Computed values

At the r2SCAN+rVV10 level, SnAs4Se7 [P-3m1] (uniaxially strained by +2.4% along [11-20]) shows an average transverse strain of -0.783 %.
At the r2SCAN+D3(BJ) level, TiPtSe2Te2 [P3m1] (+1.5% uniaxial strain along [1-100]) shows an average transverse strain of -0.658 %.
According to r2SCAN, IrRh6In [P4/mmm] (+1.5% uniaxial strain along [001]) has an average transverse strain of -0.451 %.
According to r2SCAN, TaMoN [P4/nmm] (+2% uniaxial strain along [001]) has an average transverse strain of -0.443 %.
At the r2SCAN level, LaNiGa3 [I4mm] (uniaxially strained by +0.75% along [001]) shows an average transverse strain of -0.259 %.
According to r2SCAN, Mn4Si7 [P-4c2] (uniaxially strained by +0.8% along [001]) has an average transverse strain of -0.152 %.
According to r2SCAN, beta-dichromium nitride [P-31m] (uniaxially strained by -2.4% along [0001]) has an average transverse strain of 0.921 %.
According to r2SCAN, SrCd5Bi4 [P-3m1] (uniaxially strained by -1% along [11-20]) has an average transverse strain of 0.384 %.